Calculated properties

Compound; Case; Theory; Remark; Result
CH4 at the θ-TaN(0001) surface, fully NH-terminated on the next N sites; molecular adsorption, coverage 1.12 nm⁻²; vdW-DF2; "not checked against measurements; an idealized termination"; adsorption energy (negative if bound) -0.15 eV
amorphous In-Zn oxide (In:Zn = 1:3); "O atom (bonded to 4 Zn; 3.88 Å from the defect) at interstitial H (charge -1; as H on metal; nearest metals Zn at 1.6 Å, Zn at 1.9 Å, In at 2.9 Å, Zn at 3.0 Å and Zn at 3.0 Å)"; LAK on r2SCAN geometries; "such values missed their lab check; a learned potential made the glass; usually not the lowest form at this charge"; ¹⁷O quadrupolar coupling constant C_Q 2.68 MHz
inward O diffusion step at the NiAl(110) surface terminated by Al and Ni; weakest-bound O_ads of 7 per cell (10.0 atoms nm⁻²), starting in the first 2.15 Å below the surface and ending 2.15–4.3 Å below it, both at minimum-energy sites, coadsorbates staying on the surface; RPBE on rescaled rev-vdW-DF2 geometries; not checked against measurements; overall activation energy (no ZPE) 1.37 eV
isolated Cs⁰–Bi⁰ atom pair; b = 0 trajectory on the lowest electronic state found, as a function of relative translational energy; scalar-relativistic Hartree-Fock; "not checked against measurements; lacks spin-orbit coupling, which matters here"; "r_min(E = 1 eV) 2.883 Å; r_min(E = 3 eV) 2.559 Å; r_min(E = 10 eV) 2.093 Å; r_min(E = 30 eV) 1.738 Å; r_min(E = 100 eV) 1.373 Å"